Calculated properties

r2SCAN gives triclinic LiZnHB2O5 (P1) a magnetic moment of 0.00 μB/atom.